Q: What does r²SCAN give for Sr5B3O9F in Cm (on the lattice of Ca5B3O9F)?
A: The harmonic mean of the directional hole effective masses is 3.143 mₑ.

Q: What does rev-vdW-DF2 give for SrClI in C2/m (remark: doubtful)?
A: The harmonic mean of the directional hole effective masses is 1.586 mₑ.

Q: What does WC give for orthorhombic BaTiO3?
A: The harmonic mean of the directional hole effective masses is 1.380 mₑ.

Q: What does GLLB-SC give for Zr2TiS6 in P-31c?
A: The harmonic mean of the directional hole effective masses is 0.782 mₑ.

Q: What does r2SCAN+rVV10 give for ScGeSbS4 in R3m?
A: The harmonic mean of the directional hole effective masses is 0.651 mₑ.

Task: estimate the r²SCAN result for CsAlSe2 in C2/c.
Answer: harmonic mean of the directional hole effective masses 1.512 mₑ, modulus of rigidity (Hill average) 7.37 GPa, aggregate Young's modulus Y (VRH) 18.99 GPa, Poisson's ratio from the Hill-averaged bulk and shear moduli 0.288 and aggregate compressional wave velocity VP 2.554 km/s

Q: What does AM05 give for Na5H4F in R-3m?
A: The harmonic mean of the directional hole effective masses is 2.136 mₑ.

Task: estimate the r²SCAN result for FrKLuAgCl6 in F-43m.
Answer: harmonic mean of the directional hole effective masses 0.914 mₑ and median optical transition energy 9.694 eV

Task: estimate the PBEsol+D3(BJ) result for Na3TeF in Pm-3m (+1% biaxial strain in the (001) plane).
Answer: harmonic mean of the directional hole effective masses 0.744 mₑ, E(ε) − E(0) 0.699 meV/atom and mean in-plane stress (negative in compression) 0.817 GPa

Q: What does r2SCAN+D3(BJ) give for Cu2Sb2O2SSe in P4mm?
A: The harmonic mean of the directional hole effective masses is 0.384 mₑ.

Task: estimate the rev-vdW-DF2 result for Pb3As2O8 in C2/m (on the lattice of Pb3P2O8) (remark: doubtful: it relaxed to a cell whose proportions differ from the given one's by over 8%).
Answer: harmonic mean of the directional hole effective masses 1.714 mₑ

Q: What does WC give for tetragonal scheelite BiVO4 (-0.8% biaxial strain in the (001) plane)?
A: The harmonic mean of the directional hole effective masses is 1.221 mₑ.

Task: estimate the HSE result for Ga2Si2S7 in C2/m (remark: doubtful).
Answer: harmonic mean of the directional hole effective masses 1.581 mₑ

Task: estimate the SCAN result for CsRb2BiO4 in I-42m (remark: doubtful).
Answer: harmonic mean of the directional hole effective masses 5.469 mₑ

Q: What does TASK give for Al2S3 in I4_1md (on the lattice of Al2Se3) (remark: doubtful)?
A: The harmonic mean of the directional hole effective masses is 1.413 mₑ.

Q: What does GGA-PBEsol give for AgGaS2 in P-4m2?
A: The harmonic mean of the directional hole effective masses is 0.244 mₑ, the modulus of rigidity (Hill average) is 22.05 GPa, the aggregate Young's modulus Y (VRH) is 60.17 GPa, the C11 is 110.3 GPa and the C12 is 40.88 GPa.
Experiment gives AgGaS2 (I-42d) a shear modulus of 19 GPa and a Young's modulus of 52 GPa.

Task: estimate the N12 result for C7H10NO5P in P-1 (remark: doubtful).
Answer: harmonic mean of the directional hole effective masses 2.737 mₑ

Q: What does r²SCAN give for CsGeO6Cl in P312 (+1.6% uniaxial strain along [11-20]) (remark: doubtful)?
A: The harmonic mean of the directional hole effective masses is 5.607 mₑ.

Task: estimate the r²SCAN result for Cu2HgSiSeS2Te in Cm (+3% uniaxial strain along [001]) (remark: doubtful).
Answer: harmonic mean of the directional hole effective masses 0.742 mₑ

Q: What does r²SCAN give for ordered In0.25Ga0.75P in P-4m2?
A: The harmonic mean of the directional hole effective masses is 0.229 mₑ.

Task: estimate the LDA result for vacancy-ordered double perovskite Rb2SeBr6 (-2.4% uniaxial strain along [111]) (remark: doubtful).
Answer: harmonic mean of the directional hole effective masses 1.176 mₑ

Task: estimate the LDA result for beta-cristobalite SiO2 in I-42d (-1.2% biaxial strain in the (100) plane).
Answer: harmonic mean of the directional hole effective masses 4.956 mₑ, E(ε) − E(0) 1.248 meV/atom and mean in-plane stress (negative in compression) -1.350 GPa

Q: What does r²SCAN give for alpha-B in R-3m (+2.4% biaxial strain in the (11-20) plane)?
A: The harmonic mean of the directional hole effective masses is 0.287 mₑ, the E(ε) − E(0) is 13.78 meV/atom and the mean in-plane stress (negative in compression) is 12.43 GPa.
In experiments on unstrained B (β-rhombohedral, R-3m), the hole mass is 1.8 m_e.

Task: estimate the PBEsol+U result for InBiTa2O8 in I-4.
Answer: harmonic mean of the directional hole effective masses 1.775 mₑ